Simulation summary

Q: What does DFT (LDA) give for defect chalcopyrite CdAl2Te4?
A: The volume is 30.5 Å3/atom.